First-principles data

Pb<sub>3</sub>Hf<sub>2</sub>ZrO<sub>9</sub> (space group P3m1, trigonal)
functional: M08-HX
calculated band gap: 6.86 eV

Cd<sub>2</sub>YBiO<sub>6</sub> (space group R3, rhombohedral)
functional: HSE06 hybrid DFT
calculated band gap: 2.58 eV

Ti<sub>2</sub>TaZrN<sub>4</sub> (space group I4/mmm, tetragonal)
functional: HSE06 hybrid DFT
calculated band gap: 0.00 eV

Pb<sub>2</sub>OSe (space group I-42d, tetragonal)
functional: HSE06 hybrid DFT
calculated band gap: 0.71 eV

TaPt<sub>2</sub> (space group Immm, orthorhombic), +1.2% shear strain between [100] and [010]
functional: HSE06 hybrid DFT
calculated band gap: 0.00 eV

SnMgSe<sub>2</sub> (space group P6<sub>3</sub>mc, hexagonal), +0.8% uniaxial strain along [1-100]
functional: HSE06 hybrid DFT
calculated band gap: 1.47 eV

GeSn<sub>4</sub>C (space group Cm, monoclinic), at 4.5 GPa
functional: HSE06 hybrid DFT
calculated band gap: 0.00 eV

Pd<sub>5</sub>In (space group P-62m, hexagonal), on the lattice of Ag5In
functional: HISS
calculated band gap: 0.00 eV

CaScNi<sub>2</sub>As<sub>2</sub> (space group P-3m1, trigonal)
functional: optB86b-vdW
calculated band gap: 0.00 eV

TiPtS2Se2 (space group P3m1), -3% uniaxial strain along [1-100]
functional: HSE06+D3(BJ)
remark: doubtful
calculated band gap: 0.21 eV

Sb<sub>2</sub>Se<sub>2</sub>Te (space group R3m, rhombohedral), +1% uniaxial strain along [0001]
functional: r2SCAN0
remark: doubtful: the step to a band edge, which was taken from another method's bands, may not hold here
calculated band gap: 0.94 eV

ordered PbS<sub>0.75</sub>Se<sub>0.25</sub> (space group Pmmm, orthorhombic)
functional: MS-PBEl
calculated band gap: 0.56 eV

W2C (space group P-31m)
functional: HSE06 hybrid DFT
calculated band gap: 0.00 eV
experiment: W2C (hexagonal): band gap = 0 eV (a metal, no gap)

La<sub>6</sub>IrO<sub>12</sub> (space group R-3, rhombohedral)
functional: AM05
calculated band gap: 0.55 eV

Cs2LiGaCl6 (space group Fm-3m), at 1 GPa
functional: WC
calculated band gap: 2.54 eV

FeCo<sub>2</sub>Sn<sub>4</sub> (space group I4/mmm, tetragonal)
functional: PBEsol+DMFT
calculated band gap: 0.00 eV

ScCuRhSi2 (space group F222)
functional: HSE06 hybrid DFT
calculated band gap: 0.00 eV

Ga<sub>2</sub>NSb (space group P-4m2, tetragonal)
functional: DFT-LDA
calculated band gap: 0.00 eV

Ba<sub>2</sub>YAgO<sub>4</sub> (space group P4/mmm, tetragonal)
functional: r2SCAN meta-GGA
calculated band gap: 2.28 eV

magnesium boron nitride (space group P4/mmm, tetragonal), +2.4% uniaxial strain along [110], other dimensions held
functional: M06
calculated band gap: 2.33 eV

Hf2GaO (space group R3m)
functional: GGA-PBEsol
calculated band gap: 0.00 eV

YZrAs2 (space group R-3m), on the lattice of YZrP2
functional: r2SCAN+SOC
calculated band gap: 0.00 eV

lanthanum yttrium oxide (space group P3m1, trigonal), -0.75% biaxial strain in the (0001) plane
functional: r2SCAN meta-GGA
calculated band gap: 4.53 eV

antiperovskite Ti<sub>3</sub>AlN
functional: HISS
calculated band gap: 0.00 eV